## orthorhombic N2OSi2 (space group #36), nickel at the silicon position, charge -2, spin 1, about C1 symmetry, nucleus: Ni with 1 O at 1.88 Å and 3 N at 1.93 to 1.96 Å, part of the defect and with the most spin
PBEsol on HSE06 geometries results
remark: transition-metal guests' couplings missed their lab check; much of the isotropic part may be the PAW potential's error; the orbital term is left out, and may be large
isotropic component of the nickel-61 hyperfine tensor: 33.0 MHz

## α-Al2O3 (space group #167), nickel at the aluminum position, charge 0, spin 1/2, about C1 symmetry, nucleus: Ni with 6 O at 1.87 to 2.01 Å, part of the defect and with the most spin
PBEsol on HSE06 geometries results
remark: transition-metal guests' couplings missed their lab check; much of the isotropic part may be the PAW potential's error; the orbital term is left out, and may be large
isotropic component of the nickel-61 hyperfine tensor: 58.3 MHz